{"compound": "cubic barium platinum telluride (Ba2PtTe)", "space_group": "Fm-3m, #225", "method": "DFT-r2SCAN", "net magnetization [μ_B/atom]": 0.00}
{"compound": "monoclinic BaTeO3", "space_group": "P2_1/m, #11", "method": "r2SCAN+rVV10", "net magnetization [μ_B/atom]": 0.00}
{"compound": "orthorhombic Pb(HCO2)2", "space_group": "Imm2, #44", "method": "DFT-r2SCAN", "net magnetization [μ_B/atom]": 0.00}
{"compound": "orthorhombic strontium cadmium arsenide (Sr2CdAs2)", "space_group": "Cmc2_1, #36", "method": "DFT-HSE06", "net magnetization [μ_B/atom]": 0.00}
{"compound": "trigonal Ra-Ac-Au-Pb compound RaAcAu3Pb", "space_group": "P3m1, #156", "method": "DFT-r2SCAN", "net magnetization [μ_B/atom]": 0.00}
{"compound": "cubic Ac3GeBr3", "space_group": "Pm-3m, #221", "method": "r2SCAN+rVV10", "net magnetization [μ_B/atom]": 0.00}
{"compound": "hexagonal calcium beryllium germanide (CaBeGe)", "space_group": "P-6m2, #187", "method": "r2SCAN+rVV10", "net magnetization [μ_B/atom]": 0.00}
{"compound": "PbCl2-type BaBrCl", "method": "r2SCAN+D3", "net magnetization [μ_B/atom]": 0.00}
{"compound": "LiMgSi", "space_group": "P-62m", "method": "DFT-r2SCAN", "net magnetization [μ_B/atom]": 0.00}
{"compound": "orthorhombic cobalt telluride (CoTe2)", "space_group": "Pnnm, #58", "method": "DFT-PBEsol", "net magnetization [μ_B/atom]": 0.07}
{"compound": "Sn3S2Cl2", "space_group": "R-3m", "method": "r2SCAN+rVV10", "net magnetization [μ_B/atom]": 0.00}
{"compound": "orthorhombic GaSbO4", "space_group": "Cmmm, #65", "method": "r2SCAN+rVV10", "net magnetization [μ_B/atom]": 0.00}
{"compound": "tetragonal CsHBr2", "space_group": "I4/mcm, #140", "method": "PBE0", "net magnetization [μ_B/atom]": 0.00}
{"compound": "trigonal actinium zirconium oxide (Ac2Zr3O9)", "space_group": "P-3c1, #165", "method": "DFT-r2SCAN", "net magnetization [μ_B/atom]": 0.00}
{"compound": "rhombohedral Tl2Pb(SeO4)2", "space_group": "R-3m, #166", "method": "r2SCAN+rVV10", "net magnetization [μ_B/atom]": 0.00}
{"compound": "TiRu2Zn", "space_group": "Fm-3m", "method": "DFT-r2SCAN", "net magnetization [μ_B/atom]": 0.00}
{"compound": "trigonal Ga3SbTe2", "space_group": "P3m1, #156", "method": "r2SCAN+rVV10", "net magnetization [μ_B/atom]": 0.00}
{"compound": "tetragonal copper oxide (CuO)", "space_group": "P4_2/mmc, #131", "method": "DFT-r2SCAN", "net magnetization [μ_B/atom]": 0.00}
{"compound": "trigonal NiAs2O6", "space_group": "P-31m, #162", "method": "DFT-r2SCAN", "net magnetization [μ_B/atom]": 0.00}
{"compound": "monoclinic sodium titanium oxide (Na2Ti3O7)", "space_group": "P2_1/m, #11", "method": "DFT-r2SCAN", "net magnetization [μ_B/atom]": 0.00}
{"compound": "CaCd(SeCN)4", "space_group": "P-1", "method": "DFT-r2SCAN", "net magnetization [μ_B/atom]": 0.00}
{"compound": "rhombohedral potassium actinium oxide (KAcO2)", "space_group": "R-3m, #166", "method": "r2SCAN+rVV10", "net magnetization [μ_B/atom]": 0.00}
{"compound": "rhombohedral cerium chromium fluoride (CeCrF6)", "space_group": "R-3, #148", "method": "r2SCAN+U", "net magnetization [μ_B/atom]": 0.00}
{"compound": "hexagonal potassium niobium sulfide (KNbS2)", "space_group": "P6_3/mmc, #194", "method": "rev-vdW-DF2", "net magnetization [μ_B/atom]": 0.00}